Simulation summary

La6Co2Pt in P-31m
functional: r2SCAN+rVV10
absorption of a small sphere in water (400 to 700 nm): 19 μm²/μm³
absorption of a small sphere in water (700 to 1350 nm): 5.4 μm²/μm³